Computed values

- ZrNF (F-43m, No. 216): DFT (r2SCAN) ΔE (ZrBeSi-type phase − this phase) 163 meV/atom